formula & symmetry & case & theory & remark & result & measured \\
\hline
trigonal Ge3C & P3m1, No. 156 & - & hybrid DFT (HSE06) & doubtful: it includes the strain energy of another functional's geometry & formation energy 0.6 eV per atom & - \\
zinc-blende BeS & F-43m & -1% biaxial strain in the (111) plane & DD-r2SCANH & - & calculated smallest direct gap 7.304 eV & - \\
Fe2CoGe & P4/mmm & +1% biaxial strain in the (100) plane, other dimensions held & hybrid DFT (HSE06) & - & calculated band gap 0.0 eV & - \\
hexagonal MgGeS2 & P6_3mc, No. 186 & - & DFT (r2SCAN) & - & calculated smallest direct gap 2.374 eV & - \\
4H-SnS2 & P63mc & +1.5% biaxial strain in the (0001) plane & DD-RSH-CAM & - & calculated smallest direct gap 2.643 eV & unstrained SnS2 (CdI2 type (C6), P-3m1): smallest direct gap = 2.88 eV (direct transition, optical absorption) \\
tetragonal LuScV2O8 & I-4m2, No. 119 & - & SCAN & doubtful: it includes the strain energy of another functional's geometry & energy of mixing from ScVO4 and LuVO4 in the I41/amd structure 6.813 meV/atom & - \\
monoclinic InGa3N3As & Cm, No. 8 & ε_biax = +1% in the (010) plane & DFT (r2SCAN) & - & volume 15 Å³ per atom & - \\
CuZn2Si & Pmm2 & on the lattice of CuZn2Al & optB88-vdW & - & density of states within about 0.2 eV of the Fermi level 0.352 states/eV per atom & - \\
orthorhombic Zn3S2Se & Pmn2_1, No. 31 & - & AM05 & doubtful: it includes the strain energy of another functional's geometry & formation energy -0.7 eV per atom & - \\
orthorhombic ordered Si0.5Ge0.5 & Imm2, No. 44 & - & DFT (r2SCAN) & - & density 3.917 g/cm³; mean distance to the nearest neighbour 2.377 Å; lattice constant a 3.925 Å; lattice constant b 11.76 Å; lattice constant c 5.547 Å; mean distance from the Si site to its 4 nearest neighbours 2.385 Å & - \\
tetragonal HfCoGe2 & P4/nmm, No. 129 & ε_biax = +1.5% in the (110) plane & r2SCAN+rVV10 & - & volume 16 Å³ per atom & - \\
monoclinic ordered ZnPbAs0.5PSb0.5 & C2, No. 5 & - & PET-MAD-S 1.6 (machine-learned potential) & without LO-TO splitting & highest zone-center phonon frequency 314 cm⁻¹ & - \\